Calculated properties

In the lab, LiBr (Fm-3m) shows a shear modulus of 14.7 GPa (rock salt, 300 K, Hill average of single-crystal elastic constants, ultrasonic pulse) and a Young's modulus of 37.67 GPa (NaCl structure, polycrystal, 298 K, Voigt-Reuss-Hill average of single-crystal constants, from single-crystal elastic constants). Calculations on rock salt LiBr with r2SCAN+rVV10 yield a shear modulus of elasticity of 20 GPa and a Young's modulus of 49 GPa.

With DFT (r2SCAN), we obtain for monoclinic ZrAl₄Mg₂SiN₈ (space group Pm, no. 6) a shear modulus of elasticity of 107 GPa and a Young's modulus of 271 GPa.

Calculations on trigonal scandium iridium hydride (ScIrH₃) (space group P-3m1, no. 164) with DFT (r2SCAN) yield a shear modulus of elasticity of 59 GPa and a Young's modulus of 147 GPa.

With DFT (r2SCAN), we obtain for Mn3Ni24Ge4Sb (space group Pm-3m) a shear modulus of elasticity of 91 GPa and a Young's modulus of 237 GPa.

With r2SCAN+U, we obtain for Fe5O8 (space group P43212) a shear modulus of elasticity of 56 GPa and a Young's modulus of 149 GPa.

With DFT (r2SCAN), we obtain for triclinic lanthanum cerium thorium oxide (La₂CeTh₄O₁₃) (space group P1, no. 1) a shear modulus of elasticity of 73 GPa and a Young's modulus of 190 GPa.

With DFT (r2SCAN), we obtain for tetragonal ordered TiFeCoSn₀.₅Ge₀.₅ (space group P4mm, no. 99) a shear modulus of elasticity of 99 GPa and a Young's modulus of 247 GPa.

Calculations on hexagonal calcium silicide (Ca₂Si) (space group P-62m, no. 189) with DFT (r2SCAN) yield a shear modulus of elasticity of 28 GPa and a Young's modulus of 68 GPa.

With r2SCAN+U, we obtain for monoclinic VOF (space group P2/m, no. 10) a shear modulus of elasticity of 72 GPa and a Young's modulus of 189 GPa.

With r2SCAN+U, we obtain for orthorhombic lanthanum copper oxide (La₂Cu₂O₅) (space group Pbam, no. 55) a shear modulus of elasticity of 59 GPa and a Young's modulus of 154 GPa.

Calculations on tetragonal potassium manganese arsenide (KMnAs) (space group P4/nmm, no. 129) with r2SCAN+rVV10 yield a shear modulus of elasticity of 21 GPa and a Young's modulus of 53 GPa.

With r2SCAN+rVV10, we obtain for monoclinic calcium manganese bismuth nitride (Ca₃₈Mn₇Bi₁₅N₁₅) (space group C2/m, no. 12) a shear modulus of elasticity of 53.2 GPa and a Young's modulus of 126 GPa.

With DFT (r2SCAN), we obtain for cubic sodium manganese cobalt hydride (Na₂MnCoH₆) (space group Fm-3m, no. 225) a shear modulus of elasticity of 47 GPa and a Young's modulus of 115 GPa.

With DFT (r2SCAN), we obtain for CsNiO2 (space group C2/c) a shear modulus of elasticity of 12 GPa and a Young's modulus of 32 GPa.

With DFT (r2SCAN), we obtain for monoclinic vanadium chromium boride (VCrB₂) (space group P2₁/m, no. 11) a shear modulus of elasticity of 241 GPa and a Young's modulus of 571 GPa.

Calculations on rhombohedral molybdenum chromium boride (Mo₂CrB₆) (space group R-3m, no. 166) with DFT (r2SCAN) yield a shear modulus of elasticity of 225 GPa and a Young's modulus of 532 GPa.

Calculations on hexagonal La-Pt-Au compound LaPtAu (space group P-62m, no. 189) with DFT (r2SCAN) yield a shear modulus of elasticity of 14.1 GPa and a Young's modulus of 40.4 GPa.

With DFT (r2SCAN), we obtain for orthorhombic gallium telluride (Ga₂Te₃) (space group Imm2, no. 44) a shear modulus of elasticity of 17 GPa and a Young's modulus of 42 GPa.

With DFT (r2SCAN), we obtain for rhombohedral Ta₂Hf₂MgN₆H₂ (space group R-3m, no. 166) a shear modulus of elasticity of 88.3 GPa and a Young's modulus of 210 GPa.

Calculations on TiVB4 (space group P6/mmm) with DFT (r2SCAN) yield a shear modulus of elasticity of 262 GPa and a Young's modulus of 598 GPa.

With DFT (r2SCAN), we obtain for MnSe (space group P63mc) a shear modulus of elasticity of 14 GPa and a Young's modulus of 40 GPa.

With DFT (r2SCAN), we obtain for hexagonal Co-In compound CoIn (space group P6/mmm, no. 191) a shear modulus of elasticity of 47 GPa and a Young's modulus of 122 GPa.

Calculations on triclinic cesium titanium oxide (Cs₂₃Ti₁₂O₃₅) (space group P1, no. 1) with r2SCAN+U yield a shear modulus of elasticity of 12 GPa and a Young's modulus of 33 GPa.

Calculations on MnS2 (space group R-3m) with r2SCAN+rVV10 yield a shear modulus of elasticity of 23 GPa and a Young's modulus of 57 GPa.